Calculated properties

[r2SCAN meta-GGA] (1 0 0) Ti5Cu surface (space group #65), 8.0 Å thick film: surface energy = 1.87 J/m^2
[DFT (PBEsol)] La4Zn4Al3In (space group #6): formation energy per atom = -0.43 eV per atom